First-principles data

crystal	space group	experimental value	functional	result
thallium fluoride	Fm-3m, #225	TlF (Pbcm): cohesive energy = 582 kJ/mol (heats of formation)	AFQMC on cohesion (with the RPA's size correction)	AFQMC cohesive energy 3.43 eV/atom; fraction of the cohesive energy due to electron correlation 46 %
Ca2La2Sb2O	I4/mmm, #139	-	r²SCAN+rVV10	calculated electronic band gap 0.00 eV
K2FeGaO4	Pc, #7	-	r²SCAN+U	net magnetic moment μ 0.00 μ_B/atom
K2NaAlH5	Amm2, #38	-	DFT (r2SCAN)	net magnetic moment μ 0.00 μ_B/atom